{"compound": "clean MgO(100) surface", "system": "etch step *Mg + *OH + HCl(g) → *Mg-Cl + H2O(g) (HCl turning OH into H2O; once the site has reacted with 1 HCl), simulation box with 1.41 nm² in-plane area", "method": "HSE06-D3(BJ)//r2SCAN+rVV10", "remark": "not checked against measurements; the product is barely a minimum", "transition-state energy relative to the adsorbed products [eV]": 0.02}
{"compound": "amorphous InGaZnO4", "system": "reaction Zn-O + H2O → Zn-OH + H-O of one molecule with one Zn-O bond, at one 1.98 Å bond picked as typical, with the attacked Zn bonded to 4 O, and the leaving O to 3 Zn and 1 In at angles of 86°, 109° and 114° to the bond, in the product", "method": "r2SCAN+rVV10", "remark": "a learned potential made the glass; other bonds change too; the molecule falls apart with no barrier", "distance of the departing oxygen atom from the attacked zinc atom [Å]": 2.99, "distance of the molecule's oxygen atom from the attacked zinc atom [Å]": 1.97, "separation between the incoming molecule's O and the transferred H [Å]": 1.42, "distance between the leaving O and the transferred H [Å]": 1.03}
{"compound": "gas-phase reaction SiH(CH3)3 → Si(CH3)2 + CH4", "method": "PBE0-D3(BJ)", "remark": "not checked against measurements", "heat of reaction, ΔH, at 298 K [kJ mol⁻¹]": 229.5, "reaction entropy change, ΔS_r, at 298 K and 1 bar [J/(mol K)]": 157}
{"compound": "a-HfO₂ between two TiN(001) contacts (5.2 extra O/nm²)", "system": "Ti atom (bonded to 1 F at 1.92 Å and 5 N at 2.08 to 2.17 Å; bonded to the added F; in the electrode's outer plane) at F on O's site (1.9 Å into the amorphous HfO2 from the electrode's outer plane) in a stack", "method": "PBEsol ΔSCF on r2SCAN geometries", "remark": "atoms' shifts narrowly missed their lab check; one small model of the interface; the stack has a lower, rebuilt form", "Ti 2p3/2 core-electron binding energy (CEBE) from the Fermi level, with one-line calibration to experiment [eV]": 456.28, "Ti 2p binding energy shift with respect to the average peak position within the electrode without the defect [eV]": 0.78, "Ti 2p initial-state shift with respect to the average binding energy in the electrode interior of the defect-free stack [eV]": 0.78, "Ti 2p final-state shift vs. the mean peak position in the electrode interior in the absence of the defect [eV]": 0.00}